Computed values

Compound	Symmetry	System	Theory	Remark	Result
3C-SiC	F-43m	Cu on Si's site, net spin 2 μB at charge +1 and 3 μB at charge 0	r²SCAN + one-dimensional multiphonon theory with HSE06 coupling	the spin is unsure; such values missed their lab check badly, and real capture can be far faster	σ_p (direct multiphonon, 300 K, q = 0) 3.5e-15 cm²
monoclinic HfO2	-	W–Si defect pair (W(Hf)–Si(Hf)), net spin 2 μB at charge -2 and 1 μB at charge -3, in a metastable form at charge -2	HSE06 + one-dimensional multiphonon theory	the pair isn't bound at some charges; such values missed their lab check badly, and real capture can be far faster	direct multiphonon electron capture cross-section at 300 K, charge state -2 7.8e-19 cm²; direct multiphonon electron capture cross-section at 150 K, charge state -2 3e-20 cm²; direct multiphonon electron capture cross-section at 450 K, charge state -2 4e-18 cm²; electron capture coefficient C_n at 300 K by direct multiphonon capture, initial charge state -2 7.3e-12 cm³/s; E_a of the electron capture cross section around 300 K, defect initially in charge state -2 0.11 eV
diamond cubic Si	-	Te–C defect pair (Te(Si)–C(Si)), net spin 1 μB at charge +1 and 0 μB at charge 0	DD-r²SCAN + one-dimensional multiphonon theory with HSE06 coupling	from an extrapolated curve; other routes probably dominate; such values missed their lab check badly, and real capture can be far faster	direct multiphonon electron capture cross-section at 300 K, charge state +1 3.7e-19 cm²; σ_p (direct multiphonon, 300 K, q = 0) 6.5e-18 cm²